Q: What does r2SCAN give for HfFeSi (Pnma, no. 62)?
A: The ΔHf is -0.69 eV/atom.

Task: estimate the HSE06 result for MgIn14RuO24 (C2).
Answer: computed Eg 1.78 eV

Task: estimate the r2SCAN+rVV10 result for stannous sulfate (Pnma, no. 62).
Answer: computed Eg 4.46 eV

Task: estimate the r2SCAN result for Pb3P4O13 (P1).
Answer: compression modulus 59 GPa

Task: estimate the DD-r2SCANH with spin-orbit coupling result for Li8Ba3Ca3Si4N12 (C2).
Answer: offset of the lowest direct gap above the band gap computed with DD-r²SCANH 0.03 eV

Q: What does r2SCAN give for NiRu₂Al₃ (P-3m1, no. 164)?
A: The atomic volume is 12.7 A^3/atom.

Task: estimate the PBEsol result for the hR24-tungsten triboride (10-11) surface.
Answer: workfunction 5.99 eV

Q: What does r2SCAN give for Mo₆Ni₆C (Fd-3m, no. 227)?
A: The computed Eg is 0.00 eV.

Experimentally, ZnTe0.5Se0.5 (alloy, F-43m) has a band gap of 2.12 eV.
Task: estimate the HSE06 result for ordered ZnTe₀.₅Se₀.₅ (R3m, no. 160).
Answer: computed Eg 1.51 eV

Task: estimate the r2SCAN+rVV10 result for LiInSiTeSe₃ (P1, no. 1).
Answer: compression modulus 30 GPa

Task: estimate the HSE06+D3 result for copper(I) vanadate (I-42m, no. 121).
Answer: atomic volume 11.4 A^3/atom

Q: What does r2SCAN give for YNb₄C₅ (C2/m, no. 12)?
A: The ΔHf is -0.59 eV/atom.

Q: What does r2SCAN give for Sr2ZnO2Cl2 (I4/mmm)?
A: The shear modulus of elasticity is 36 GPa and the elastic modulus is 92 GPa.

Q: What does HSE06 give for SrY2Te4 (P2/m)?
A: The computed Eg is 1.33 eV.

Task: estimate the HSE06 result for (NH₄)₆Rb₃TlMg₉RuF₃₀ (P1, no. 1).
Answer: atomic volume 9.2 A^3/atom

Task: estimate the r2SCAN result for KNi₂Si₂ (I4/mmm, no. 139).
Answer: density ρ 3.74 g/cm³, decomposition energy (negative if stable) 207 meV atom⁻¹, cohesion energy 4.07 eV/atom and N(EF) 0.46 per eV per atom